We ran DFT (PBEsol) on wurtzite GaN doped with 4.17% B on the cation sites (film orientation (0001), +2% biaxial strain, single quasi-random Ga46B2N48 supercell, mono-domain) (remark: the same calculation in r2SCAN+rVV10 missed its lab check) and found that its piezoelectric strain coefficient d33,f of a clamped thin film, normal to the film plane is 2.71 pm/V.
We ran DFT-LDA on wurtzite Al0.67Sc0.33N with La on 8.33% of the cation sites ((0001) film at -2% biaxial strain, one quasi-random Al28Sc16La4N48 cell, single domain) (remark: the same calculation in r2SCAN+rVV10 missed its lab check) and found that its piezoelectric strain coefficient d33,f of a clamped thin film, normal to the film plane is 9.44 pm/V.
We ran DFT (r2SCAN) on wurtzite GaN with Lu on 33.3% of the cation sites ((0001) film at -3% biaxial strain, one quasi-random Ga32Lu16N48 cell, single domain) (remark: the same calculation in r2SCAN+rVV10 missed its lab check) and found that its piezoelectric strain coefficient d33,f of a clamped thin film, normal to the film plane is 2.86 pm/V.
When Pca2₁ Hf0.5Zr0.5O2 with 6.25% Er on cation sites, compensated by vacancies on 1.56% of O sites ((001)-oriented film, ε = -2% (biaxial), one Hf15Zr15Er2O63 special quasirandom structure, monodomain, x1 along the long cell axis, x3 along P referenced to fluorite) is calculated with DFT (PBEsol) (remark: not checked against measurements), the piezoelectric strain coefficient d33,f of a clamped thin film, normal to the film plane is -1.97 pm/V.
We ran DFT-LDA on wurtzite GaN doped with 8.33% Sc on the cation sites (film orientation (0001), 0% biaxial strain, single quasi-random Ga44Sc4N48 supercell, mono-domain) (remark: the same calculation in r2SCAN+rVV10 missed its lab check) and found that its piezoelectric strain coefficient d33,f of a clamped thin film, normal to the film plane is 2.85 pm/V.
We ran DFT (PBEsol) on La/Nb co-substituted Pca2₁ Hf0.5Zr0.5O2 (La on 12.5% of cation sites, Nb on 12.5% of cation sites) (fully relaxed, one Hf12Zr12La4Nb4O64 special quasirandom structure (SQS), single-domain, x_1 along the long axis and x_3 along P, with P referenced to fluorite) (remark: not checked against measurements; linear only in small strains) and found that its thin-film piezoelectric coefficient d33,f along c, substrate-clamped is -19.97 pm/V.
We ran DFT (PBEsol) on wurtzite ZnO doped with 25% Cd on the cation sites (film orientation (0001), +1% biaxial strain, single quasi-random Zn36Cd12O48 supercell, mono-domain) (remark: the same calculation in r2SCAN+rVV10 missed its lab check; the gap is narrow, which makes responses unsure) and found that its piezoelectric strain coefficient d33,f of a clamped thin film, normal to the film plane is 9.15 pm/V.
When P6_3mc ZnO ((0001) film, -1% biaxial strain, single-domain) is calculated with DFT (PBEsol) (remark: not checked against measurements; may be wrong, to judge by measurements), the piezoelectric strain coefficient d33,f of a clamped thin film, normal to the film plane is 4.79 pm/V.
When Pca21-phase Hf0.5Zr0.5O2 doped with 12.5% Al and 6.25% Ce (cation-site basis) and containing 3.12% compensating O vacancies (O-site basis) (fully relaxed, one Hf13Zr13Al4Ce2O62 special quasirandom structure (SQS), single-domain, x_1 along the long axis and x_3 along P, with P referenced to fluorite) is calculated with DFT (r2SCAN) (remark: not checked against measurements; the polar phase is strongly distorted), the thin-film piezoelectric coefficient d33,f along c, substrate-clamped is -6.02 pm/V.
When wurtzite AlN with 16.7% Zn and 16.7% Hf on the cation sublattice (film orientation (0001), -3% biaxial strain, single quasi-random Al32Zn8Hf8N48 supercell, mono-domain) is calculated with DFT-LDA (remark: the same calculation in r2SCAN+rVV10 missed its lab check), the piezoelectric strain coefficient d33,f of a clamped thin film, normal to the film plane is 4.79 pm/V.
We ran DFT (PBEsol) on La/Nb co-substituted Pca2₁ HfO2 (La on 6.25% of cation sites, Nb on 6.25% of cation sites) ((001)-oriented film, ε = 0% (biaxial), one Hf28La2Nb2O64 special quasirandom structure, monodomain, x1 along the long cell axis, x3 along P referenced to fluorite) (remark: not checked against measurements) and found that its piezoelectric strain coefficient d33,f of a clamped thin film, normal to the film plane is -4.22 pm/V.
When polar orthorhombic (Pca21) HfO2 with Gd on 12.5% of the cation sites and compensating vacancies on 3.12% of the O sites ((001) film at +2% biaxial strain, one quasi-random Hf28Gd4O62 cell, single domain, axis 1 the long one and 3 along the polarization as counted from fluorite) is calculated with DFT (PBEsol) (remark: not checked against measurements), the piezoelectric strain coefficient d33,f of a clamped thin film, normal to the film plane is -11.13 pm/V.
We ran DFT-LDA on Pca2₁ ZrO2 with 6.25% Sr on cation sites, compensated by vacancies on 3.12% of O sites ((001)-oriented film, ε = -2% (biaxial), one Zr30Sr2O62 special quasirandom structure, monodomain, x1 along the long cell axis, x3 along P referenced to fluorite) (remark: not checked against measurements; functionals disagree widely) and found that its piezoelectric strain coefficient d33,f of a clamped thin film, normal to the film plane is -3.89 pm/V.
We ran DFT (r2SCAN) on polar orthorhombic (Pca21) ZrO2 with Nd on 6.25% of the cation sites and compensating vacancies on 1.56% of the O sites ((111) film at 0% biaxial strain, one quasi-random Zr30Nd2O63 cell, single domain, axis 1 the long one and 3 along the polarization as counted from fluorite) (remark: not checked against measurements) and found that its piezoelectric strain coefficient d33,f of a clamped thin film, normal to the film plane is -3.11 pm/V.
When Y/Nb co-substituted Pca2₁ HfO2 (Y on 6.25% of cation sites, Nb on 6.25% of cation sites) ((001)-oriented film, ε = +2% (biaxial), one Hf28Y2Nb2O64 special quasirandom structure, monodomain, x1 along the long cell axis, x3 along P referenced to fluorite) is calculated with r2SCAN+rVV10 (remark: not checked against measurements), the piezoelectric strain coefficient d33,f of a clamped thin film, normal to the film plane is -6.16 pm/V.
When Pca2₁ HfO2 with 3.12% Sr on cation sites, compensated by vacancies on 1.56% of O sites ((111)-oriented film, ε = +3% (biaxial), one Hf31SrO63 special quasirandom structure, monodomain, x1 along the long cell axis, x3 along P referenced to fluorite) is calculated with DFT (PBEsol) (remark: not checked against measurements; functionals disagree widely), the piezoelectric strain coefficient d33,f of a clamped thin film, normal to the film plane is 0.79 pm/V.
We ran r2SCAN+rVV10 on Pca2₁ HfO2 with 3.12% Mg on cation sites, compensated by vacancies on 1.56% of O sites ((001)-oriented film, ε = +2% (biaxial), one Hf31MgO63 special quasirandom structure, monodomain, x1 along the long cell axis, x3 along P referenced to fluorite) (remark: not checked against measurements) and found that its piezoelectric strain coefficient d33,f of a clamped thin film, normal to the film plane is -5.30 pm/V.
When polar orthorhombic (Pca21) ZrO2 with Ti on 6.25% of the cation sites ((001) film at -2% biaxial strain, one quasi-random Zr30Ti2O64 cell, single domain, axis 1 the long one and 3 along the polarization as counted from fluorite) is calculated with DFT (r2SCAN) (remark: not checked against measurements), the piezoelectric strain coefficient d33,f of a clamped thin film, normal to the film plane is -2.33 pm/V.
We ran DFT (r2SCAN) on Pca2₁ Hf0.5Zr0.5O2 with 12.5% Y on cation sites, compensated by vacancies on 3.12% of O sites ((001)-oriented film, ε = 0% (biaxial), one Hf14Zr14Y4O62 special quasirandom structure, monodomain, x1 along the long cell axis, x3 along P referenced to fluorite) (remark: not checked against measurements) and found that its piezoelectric strain coefficient d33,f of a clamped thin film, normal to the film plane is -1.44 pm/V.
We ran DFT (PBEsol) on wurtzite GaN with In on 8.33% of the cation sites ((0001) film at -3% biaxial strain, one quasi-random Ga44In4N48 cell, single domain) (remark: the same calculation in r2SCAN+rVV10 missed its lab check) and found that its piezoelectric strain coefficient d33,f of a clamped thin film, normal to the film plane is 1.13 pm/V.
We ran DFT (PBEsol) on Pca2₁ ZrO2 with 6.25% Y on cation sites, compensated by vacancies on 1.56% of O sites ((111)-oriented film, ε = 0% (biaxial), one Zr30Y2O63 special quasirandom structure, monodomain, x1 along the long cell axis, x3 along P referenced to fluorite) (remark: not checked against measurements) and found that its piezoelectric strain coefficient d33,f of a clamped thin film, normal to the film plane is -1.57 pm/V.
We ran DFT (PBEsol) on Pca2₁ HfO2 with 6.25% Y on cation sites, compensated by vacancies on 1.56% of O sites ((111)-oriented film, ε = 0% (biaxial), one Hf30Y2O63 special quasirandom structure, monodomain, x1 along the long cell axis, x3 along P referenced to fluorite) (remark: not checked against measurements) and found that its piezoelectric strain coefficient d33,f of a clamped thin film, normal to the film plane is -1.65 pm/V.
When wurtzite GaN doped with 8.33% Gd on the cation sites (film orientation (0001), -1% biaxial strain, single quasi-random Ga44Gd4N48 supercell, mono-domain) is calculated with DFT-LDA (remark: the same calculation in r2SCAN+rVV10 missed its lab check), the piezoelectric strain coefficient d33,f of a clamped thin film, normal to the film plane is 2.59 pm/V.
When Pca2₁ ZrO2 with 6.25% Er on cation sites, compensated by vacancies on 1.56% of O sites ((001)-oriented film, ε = -2% (biaxial), one Zr30Er2O63 special quasirandom structure, monodomain, x1 along the long cell axis, x3 along P referenced to fluorite) is calculated with r2SCAN+rVV10 (remark: not checked against measurements; functionals disagree widely), the piezoelectric strain coefficient d33,f of a clamped thin film, normal to the film plane is -2.30 pm/V.
We ran DFT (PBEsol) on polar orthorhombic (Pca21) Hf0.5Zr0.5O2 with Gd on 6.25% of the cation sites and compensating vacancies on 1.56% of the O sites ((001) film at -3% biaxial strain, one quasi-random Hf15Zr15Gd2O63 cell, single domain, axis 1 the long one and 3 along the polarization as counted from fluorite) (remark: not checked against measurements; functionals disagree widely) and found that its piezoelectric strain coefficient d33,f of a clamped thin film, normal to the film plane is -1.72 pm/V.
We ran DFT (PBEsol) on wurtzite AlN with B on 4.17% of the cation sites ((0001) film at -1% biaxial strain, one quasi-random Al46B2N48 cell, single domain) (remark: the same calculation in r2SCAN+rVV10 missed its lab check) and found that its piezoelectric strain coefficient d33,f of a clamped thin film, normal to the film plane is 3.49 pm/V.
When wurtzite ZnO doped with 8.33% Be on the cation sites (film orientation (0001), -3% biaxial strain, single quasi-random Zn44Be4O48 supercell, mono-domain) is calculated with DFT (PBEsol) (remark: the same calculation in r2SCAN+rVV10 missed its lab check), the piezoelectric strain coefficient d33,f of a clamped thin film, normal to the film plane is 3.09 pm/V.
We ran r2SCAN+rVV10 on wurtzite Al0.67Sc0.33N doped with 16.7% La on the cation sites (film orientation (0001), +3% biaxial strain, single quasi-random Al24Sc16La8N48 supercell, mono-domain) (remark: this method missed its lab check) and found that its piezoelectric strain coefficient d33,f of a clamped thin film, normal to the film plane is 15.69 pm/V.
When wurtzite AlN with 8.33% Mg and 8.33% Hf on the cation sublattice (film orientation (0001), 0% biaxial strain, single quasi-random Al40Mg4Hf4N48 supercell, mono-domain) is calculated with r2SCAN+rVV10 (remark: this method missed its lab check), the piezoelectric strain coefficient d33,f of a clamped thin film, normal to the film plane is 6.26 pm/V.
We ran DFT (r2SCAN) on Pca2₁ Hf0.5Zr0.5O2 with 6.25% Ca on cation sites, compensated by vacancies on 3.12% of O sites ((111)-oriented film, ε = 0% (biaxial), one Hf15Zr15Ca2O62 special quasirandom structure, monodomain, x1 along the long cell axis, x3 along P referenced to fluorite) (remark: not checked against measurements) and found that its piezoelectric strain coefficient d33,f of a clamped thin film, normal to the film plane is -1.88 pm/V.
When wurtzite AlN doped with 16.7% Sc on the cation sites (film orientation (0001), -1% biaxial strain, single quasi-random Al40Sc8N48 supercell, mono-domain) is calculated with DFT-LDA (remark: not checked against measurements), the piezoelectric strain coefficient d33,f of a clamped thin film, normal to the film plane is 6.30 pm/V.
When Pca2₁ Hf0.5Zr0.5O2 with 6.25% Al on cation sites, compensated by vacancies on 1.56% of O sites ((001)-oriented film, ε = -1% (biaxial), one Hf15Zr15Al2O63 special quasirandom structure, monodomain, x1 along the long cell axis, x3 along P referenced to fluorite) is calculated with DFT-LDA (remark: not checked against measurements), the piezoelectric strain coefficient d33,f of a clamped thin film, normal to the film plane is -2.19 pm/V.